Computed values

With r2SCAN meta-GGA, we obtain for the 193Ir Mössbauer spectrum of Ir₂Ta₅Ti (P4̄m2) an isomer shift (IS) at the Ir site relative to Ir metal of 1.52 mm/s.